Computed values

Task: estimate the HSE06 on r2SCAN geometries result for an O atom (bonded to 2 In and 2 Zn; 3.14 Å from the defect) at an O vacancy (charge 0; the missing O was bonded to 2 In and 1 Zn; nearest metals In at 1.8 Å, In at 1.9 Å, Zn at 2.0 Å, Ga at 3.0 Å and Zn at 3.4 Å) in InGaZnO4 (amorphous, quench rate = 3 K/ps) (remark: such values missed their lab check; a learned potential made the glass).
Answer: ¹⁷O NMR quadrupolar coupling parameter C_Q 2.20 MHz